Q: What does r2SCAN ΔSCF on r2SCAN+rVV10 geometries give for a surface As atom (bonded to H and 3 In; 0.3 Å below the adsorbate-free surface's top heavy atom) beside the adsorbed product of the step N2H4 → NHNH2* + H* (N2H4 dissociates at a bond to H) on clean InAs(110) surface (coverage = 0.64/nm2) (remark: its lab check passed, but had no case like this; its calibration, in a metal, may not carry over; the product may have lower forms)?
A: The BE(As 3d5/2) relative to E_vac of the surface prior to adsorption (single-line experimental calibration) is 46.00 eV.

Task: estimate the PBEsol ΔSCF on r2SCAN+rVV10 geometries result for a surface As atom (bonded to 3 Ga, and to Ga of the adsorbate; 0.1 Å below the adsorbate-free surface's top heavy atom) beside intact adsorbed GaMe3 on bare GaAs(110) (coverage 0.74 per nm²) (remark: its lab check passed, but had no case like this; its calibration, in a metal, may not carry over; at best metastable, as a reacted form is lower).
Answer: BE(As 3d5/2) relative to E_vac of the surface prior to adsorption (single-line experimental calibration) 45.77 eV

Task: estimate the r2SCAN ΔSCF on r2SCAN+rVV10 geometries result for an As atom (bonded to 3 H, and to Al of the surface) of intact adsorbed AsH3 on clean AlN(10-10) surface (coverage = 1.08/nm2) (remark: its lab check passed, but had no case like this; its calibration, in a metal, may not carry over; at best metastable, as a reacted form is lower).
Answer: BE(As 3d5/2) relative to E_vac of the surface prior to adsorption (single-line experimental calibration) 48.48 eV